First-principles data

Within CCSD(T)//ωB97X-D3(BJ), the gas-phase electron-impact dissociative ionization MnCl(CO)2 + e⁻ → Cl⁺ + Mn(CO)2 + 2e⁻ (remark: not checked against measurements; spin-contaminated) is found to have a 0 K thermochemical threshold energy of 17.17 eV.
the gas-phase electron-impact dissociative ionization Nb(O)H + e⁻ → H⁺ + NbO + 2e⁻ was studied in CCSD(T)//ωB97X-D3(BJ) (remark: not checked against measurements; some of this molecule's thresholds have a large triples correction), where its 0 K thermochemical threshold energy equals 16.30 eV.
the gas-phase dissociative electron attachment e⁻ + ZnEt(vinyl) → ZnEt + C2H3⁻ was studied in B2GP-PLYP-D3(BJ)//ωB97X-D3(BJ) (remark: not checked against measurements), where its 0 K thermochemical threshold energy equals 2.77 eV.
Within r2SCAN-D4//ωB97X-D3(BJ), the gas-phase dissociative electron attachment e⁻ + SnCl2(NMe2) → SnCl(NMe2) + Cl⁻ (remark: not checked against measurements) is found to have a 0 K thermochemical threshold energy of -1.14 eV.
Cl-atom loss on electron ionization of gaseous ZrCl(NH2)2 (products: Zr(NH2)2⁺ + Cl + 2 e⁻) was studied in PBE0-D3(BJ)//ωB97X-D3(BJ) (remark: not checked against measurements), where its 0 K thermochemical threshold energy equals 11.40 eV.
dissociative electron attachment to gas-phase Zr(SiH3)Cl3 producing ZrCl3⁻ and SiH3 was studied in B2GP-PLYP-D3(BJ)//ωB97X-D3(BJ) (remark: not checked against measurements; a ground state's spin is unsure; spin-contaminated), where its 0 K thermochemical threshold energy equals 1.12 eV.
Within B2GP-PLYP-D3(BJ)//ωB97X-D3(BJ), the gas-phase dissociative electron attachment e⁻ + SnBrI3 → SnBrI2⁻ + I (remark: not checked against measurements) is found to have a 0 K thermochemical threshold energy of -1.61 eV.
the gas-phase dissociative electron attachment e⁻ + SiH2(NsBu2) → SiH2 + NsBu2⁻ was studied in PBE0-D3(BJ)//ωB97X-D3(BJ) (remark: not checked against measurements), where its 0 K thermochemical threshold energy equals 2.26 eV.
Within CCSD(T)//ωB97X-D3(BJ), the dissociative attachment process e + BaI2 → I⁻ + BaI in the gas phase (remark: not checked against measurements) is found to have a 0 K thermochemical threshold energy of 0.78 eV.
dissociative electron ionisation of an isolated Fe(CO)3(NH3) molecule into Fe(CO)3⁺, neutral NH3 and 2 outgoing electrons was studied in ωB97M-V//ωB97X-D3(BJ) (remark: not checked against measurements; far from the other functionals), where its 0 K thermochemical threshold energy equals 7.83 eV.
Within B2GP-PLYP-D3(BJ)//ωB97X-D3(BJ), the gas-phase dissociative ionization e⁻ + HfH3(SH) → HfH2(SH) + H⁺ + 2 e⁻ (remark: not checked against measurements) is found to have a 0 K thermochemical threshold energy of 16.86 eV.
the reaction GaCl(NH2)2(g) + e⁻ → Ga(NH2)2⁺(g) + Cl⁻(g) + e⁻ was studied in CCSD(T)//ωB97X-D3(BJ) (remark: not checked against measurements), where its 0 K thermochemical threshold energy equals 7.71 eV.